DFT results

At the rev-vdW-DF2 level, the band of the Si-O stretch of OH bonded to Si (mixed with the bend of OH bonded to Si; motion of the slab's own bonds; 5 modes per cell) at the reacting site before the step O-SiMe3* + ZrCl4 → O-ZrCl3* + SiMe3Cl (earlier: SiMe3(NMe2) binds at O-H and loses NMe2 as HNMe2) on hydroxylated (101) face of α-cristobalite SiO2 with 4.9 OH nm⁻² present as single silanols (supercell cross-section 1.6 nm²) (remark: not checked against measurements) shows a surface-normal component of the infrared intensity per cell of 360 km/mol.
According to r²SCAN+rVV10, the band of the bend of NH bonded to two Si (the lower in wavenumber of 2 such; 2 modes per cell) at the reacting site before the step N-H* + MoF6 → N-MoF5* + HF on β-Si3N4(0001) with 6.0 NH2 and 6.0 NH per nm² (1.5 nm² cell) (remark: not checked against measurements; other bonds also changed, which the equation doesn't show) has a surface-normal component of the infrared intensity per cell of 0.4 km/mol.
At the PBEsol level, the band of the bend of SiH bonded to Ge and two Si (2 modes per cell) beside the reacting site before the step SiH2Cl2(g) → SiH2Cl* + Cl* (at two bonded surface atoms (bare Ge and bare Ge)) on otherwise H-covered Si(110) (1.3 nm² cell) (remark: not checked against measurements) shows a surface-normal component of the infrared intensity per cell of 1.1 km/mol.
According to r²SCAN+rVV10, the band of the antisymmetric stretch of H bonded to Hf and Si (mixed with the symmetric stretch of H bonded to Hf and Si; the higher in wavenumber of 2 such; one mode per cell) at the reacting site after the step O-H* + SiH3(NSi2H6) → O-SiH3* + disilazane on hydroxylated monoclinic HfO2(-111) with terminal and bridging OH densities of 2.3 and 2.3 nm⁻² respectively (supercell cross-section 1.3 nm²) (remark: not checked against measurements; the product may have lower forms) has a surface-normal component of the infrared intensity per cell of 39 km/mol.